Computed values

## UCuGe (P-6m2), (11-20) surface, 8.2 Å film
LDA results
total magnetic moment per atom: 0.79 μB per atom

## CoNi3Al3(100) surface (No. 44), film thickness 6.6 Å
r2SCAN+rVV10 results
total magnetic moment per atom: 0.32 μB per atom

## CsScMnBr6 (P312), (11-20) surface, 13.6 Å film
HISS results
total magnetic moment per atom: 0.56 μB per atom

## LaFe(11-20) surface (No. 166), film thickness 7.9 Å
WC results
total magnetic moment per atom: 0.52 μB per atom

## ZrRuFeSn(110) surface (No. 216), film thickness 4.4 Å
r2SCAN+rVV10 results
total magnetic moment per atom: 0.46 μB per atom

## rutile vanadium(IV) oxide
r2SCAN+rVV10 results
total magnetic moment per atom: 0.33 μB per atom

## CrIrCo2(001) surface (No. 63), film thickness 4.0 Å
HSE06 results
total magnetic moment per atom: 1.92 μB per atom

## FeAuSb4(010) surface (No. 14), film thickness 12.8 Å
PBEsol results
total magnetic moment per atom: 0.09 μB per atom

## Co3Pd (I4/mmm), (100) surface, 3.6 Å film
PBEsol results
total magnetic moment per atom: 1.50 μB per atom

## uranium oxide selenide (UOSe) (No. 129), (100) face, film thickness 7.6 Å
MS0 results
total magnetic moment per atom: 0.67 μB per atom

## Mn2CoO6 (P-31m)
r2SCAN-L results
total magnetic moment per atom: 0.78 μB per atom

## MoCo5 (No. 189)
HSEsol results
total magnetic moment per atom: 1.42 μB per atom

## NiTi (No. 139)
BEEF-vdW results
total magnetic moment per atom: 0.11 μB per atom

## Ti2SnN, slab model of the (11-20) surface, thickness: approx. 8 Å, indexing: ordered cell, substitution: Ge for outermost Sn
PBEsol results
total magnetic moment per atom: 0.02 μB per atom

## RbMgMnCl6(100) surface (No. 5), film thickness 13.0 Å
HSEsol results
total magnetic moment per atom: 0.44 μB per atom

## WCo(10-10) surface (No. 166), film thickness 4.6 Å
r²SCAN results
total magnetic moment per atom: 0.47 μB per atom

## Mn2Ge, slab model of the (10-10) surface, approximately 14 Å thick
HSE06 results
total magnetic moment per atom: 2.36 μB per atom

## La2ZnRhO6 (P21/c), (010) surface, 5.7 Å film
HSE06 results
total magnetic moment per atom: 0.10 μB per atom

## CePd2Si2(100) surface (No. 139), film thickness 8.3 Å
PBEsol results
total magnetic moment per atom: 0.14 μB per atom

## Mn2Fe4Co(11-20) surface (No. 160), film thickness 4.9 Å
r²SCAN results
total magnetic moment per atom: 3.10 μB per atom

## Ga2V2O7(110) surface (No. 12), film thickness 14.6 Å
HSE06 results
total magnetic moment per atom: 0.18 μB per atom

## La2NiTiO6 (P21/c), (010) surface, 5.5 Å film
HSE06 results
total magnetic moment per atom: 0.20 μB per atom

## Fe5Pt2Pd2Ni(110) surface (No. 99), film thickness 3.7 Å
HSE12 results
total magnetic moment per atom: 1.93 μB per atom

## ZnVO3 (No. 63)
HSE06 results
total magnetic moment per atom: 0.20 μB per atom

## CsCl-type ScCo(110) surface, film thickness 6.5 Å
HSE06 results
remark: doubtful
total magnetic moment per atom: 0.36 μB per atom

## NpNi2Ge2(100) surface (No. 139), film thickness 4.0 Å
rVV10 results
remark: not the ground state
total magnetic moment per atom: 0.84 μB per atom

## FeNi3B2 (Fmm2)
LDA results
total magnetic moment per atom: 0.29 μB per atom

## CsVSSe2(010) surface (No. 2), film thickness 13.1 Å
HSE06 results
total magnetic moment per atom: 0.30 μB per atom

## Ni2AsPO8 (No. 44)
TPSS results
total magnetic moment per atom: 0.17 μB per atom

## Fe8Ga (No. 71)
r²SCAN results
total magnetic moment per atom: 2.33 μB per atom

## Cs2K2OsO4 (C2/m), (010) surface, 6.4 Å film
PBEsol results
total magnetic moment per atom: 0.22 μB per atom

## cobalt(II) fluorosulfate (CoS2O6F2) (No. 147), atomically thin sheet, 2 layers thick
r²SCAN results
total magnetic moment per atom: 0.27 μB per atom